Computed values

Within DLPNO-CCSD(T)/CBS//B3LYP-D4 plus ωB97M-V/SMD solvation, B–O bond scission by F⁻(aq) in the BF$_2$–OSi(OH)$_3$ cluster model of borosilicate glass (3 additional explicit H₂O, etchant at 1 mol L⁻¹, associative reaction path) (remark: this method missed its lab check; no saddle was found, so a constrained structure stands in for it) is found to have a ΔG at 25 °C from the separated reactants to the first transition state (B–O bond formation with hydrogen transfer) of 13.4 kJ/mol.